- α-Al2O3 (R-3c), Y on Al's site next to interstitial O, charge +2, spin 1, about C1 symmetry, nucleus: O with 4 Al at 1.87 to 1.99 Å, 2.48 Å from the atom with the most spin: r2SCAN on HSE06 geometries CQ(¹⁷O) 1.29 MHz, net spin within the atom's Voronoi cell 0.080 electrons
- monoclinic HfO2, calcium incorporated on the hafnium sublattice next to a missing oxygen atom, charge +1, spin 1/2, on the O site with 3 Hf at a mean 2.08 Å, about C1 symmetry, nucleus: O with 2 Hf at 1.98 to 2.06 Å and 1 Ca at 2.25 Å, 2.81 Å from the atom with the most spin: r2SCAN on HSE06 geometries (remark: this charge is never the stable one) CQ(¹⁷O) 1.75 MHz, net spin within the atom's Voronoi cell 0.055 electrons
- HfSiO4 (I41/amd), F on O's site next to F on O's site, charge +1, spin 1/2, about C2 symmetry, nucleus: O with 1 Si at 1.63 Å and 2 Hf at 2.13 to 2.31 Å, 3.22 Å from the atom with the most spin, mean of 2 alike: HSE06 hybrid DFT (remark: this charge is never the stable one; the sign means little, as η is near 1) CQ(¹⁷O) -3.04 MHz, asymmetry parameter η 0.90
- cubic Y2O3 (Ia-3), Zn on Y's site, charge +2, spin 3/2, on the Y site with 6 O at a mean 2.28 Å, about C3 symmetry, nucleus: O with 1 Zn at 1.94 Å and 3 Y at 2.30 to 2.36 Å, 2.91 Å from the atom with the most spin, mean of 3 alike: r2SCAN on HSE06 geometries (remark: a lower, rearranged state exists; the ground state is unsure) CQ(¹⁷O) -3.24 MHz, net spin within the atom's Voronoi cell 0.063 electrons
- HfZrO4 (Pc), Ga on Hf's site next to Ti on Hf's site, polar orthorhombic phase, Hf and Zr in alternate (001) planes, charge 0, spin 1/2, about C1 symmetry, nucleus: O with 2 Hf at 2.06 to 2.13 Å and 1 Zr at 2.17 Å, 4.77 Å from the atom with the most spin: r2SCAN on HSE06 geometries (remark: a lower, rearranged state exists) CQ(¹⁷O) 0.86 MHz, net spin within the atom's Voronoi cell 0.040 electrons
- Si2N2O (Cmc21), F on O's site next to O on N's site, charge +1, spin 1/2, about C1 symmetry, nucleus: O with 2 Si at 1.60 to 1.64 Å, 3.51 Å from the atom with the most spin: r2SCAN on HSE06 geometries (remark: this charge is never the stable one) CQ(¹⁷O) -5.38 MHz, net spin within the atom's Voronoi cell 0.019 electrons
- alpha-quartz GeO2 (P3121, No. 152), aluminum incorporated on the germanium sublattice next to hafnium incorporated on the germanium sublattice, charge 0, spin 1/2, about C1 symmetry, nucleus: O with 1 Al at 1.81 Å and 1 Hf at 2.03 Å, with the most spin: r2SCAN on HSE06 geometries (remark: HSE06, which gave the structure, may spread the hole too far) CQ(¹⁷O) -10.7 MHz, net spin within the atom's Voronoi cell 0.621 electrons
- wurtzite ZnO (P63mc, No. 186), lithium incorporated on the zinc sublattice next to a missing zinc atom, charge -1, spin 1, about C1 symmetry, nucleus: O with 3 Zn at 2.00 to 2.02 Å, 3.68 Å from the atom with the most spin: r2SCAN on HSE06 geometries CQ(¹⁷O) -6.26 MHz, net spin within the atom's Voronoi cell 0.538 electrons
- zircon (ZrSiO4), aluminum incorporated on the silicon sublattice, charge +1, spin 1, about C2 symmetry, nucleus: O with 1 Si at 1.63 Å and 2 Zr at 2.13 to 2.32 Å, 2.79 Å from the atom with the most spin, mean of 2 alike: r2SCAN on HSE06 geometries (remark: a lower, rearranged state exists) CQ(¹⁷O) 2.71 MHz, net spin within the atom's Voronoi cell 0.050 electrons
- rock-salt MgO, nitrogen incorporated on the oxygen sublattice next to nitrogen incorporated on the oxygen sublattice, charge +3, spin 1/2, about C2v symmetry, nucleus: O with 6 Mg at 2.07 to 2.15 Å, 2.87 Å from the atom with the most spin, mean of 4 alike: r2SCAN on HSE06 geometries CQ(¹⁷O) 0.50 MHz, net spin within the atom's Voronoi cell 0.007 electrons